Simulation summary

freestanding Hf₀.₅Zr₀.₅O₂ membrane with (-111) faces and 8 cation layers, derived from the monoclinic P21/c polymorph, alternating Hf and Zr planes, 4 O per surface per 44 Å² cell replaced by 2 F each / r²SCAN+rVV10 (remark: not checked against measurements; the k-mesh can miss a band edge) / ionisation energy (face with the higher vacuum level): 9.95 eV / ionisation energy (face with the lower vacuum level): 9.64 eV / electron affinity (face with the higher vacuum level): 5.62 eV / electron affinity (face with the lower vacuum level): 5.31 eV / calculated band gap (counting any surface states): 4.33 eV